Simulation summary

* 4H-CSi, germanium dopant on a carbon site (Ge_C), 4H polytype, hexagonal (h) C site, charge +1, 1 unpaired electron, no free-carrier scattering, 1e20 defects/cm³, averaged over directions: HSE06 (partly with r²SCAN force constants) + T-matrix and Boltzmann transport (remark: the same calculation in r2SCAN missed its lab check on dopants that give free carriers; leaves out scattering by the defect's spin or reorientation; rough, as its electronic state depends on the k-points; the force constants are rough) phonon thermal conductivity at room temperature with the defect's mass mismatch but unchanged force constants 213 W/(m K)